Computed values

TiSiO4 (Cmmm), +1.5% shear, axes [010] and [001] / r²SCAN (remark: without LO-TO splitting) / top zone-centre optical mode: 874 1/cm
SnMgSe2 (P63mc), uniaxial strain ε = +1.6% along [1-100] / rVV10 (remark: without LO-TO splitting) / top zone-centre optical mode: 292 1/cm
Pb5Se4Te (R-3m), (0001) in-plane biaxial strain of +1% / SevenNet-0 (machine-learned potential) (remark: without LO-TO splitting) / top zone-centre optical mode: 135 1/cm
Ti2ZrS4Se2 (P3m1), cell parameters taken from Hf2ZrS4Se2 / rVV10 (remark: without LO-TO splitting) / top zone-centre optical mode: 310 1/cm
MnCo (Pm-3m) / HSE (remark: doubtful; without LO-TO splitting) / top zone-centre optical mode: 246 1/cm
Nb2WB6 (R-3m) / r²SCAN (remark: without LO-TO splitting) / top zone-centre optical mode: 840 1/cm
Li2Tl2STe3 (C2), +1% biaxial strain in the (001) plane / MACE-MPA-0 (machine-learned potential) (remark: without LO-TO splitting) / top zone-centre optical mode: 338 1/cm
W2InGaO8 (Imm2), at 4.5 GPa / r²SCAN (remark: without LO-TO splitting) / top zone-centre optical mode: 794 1/cm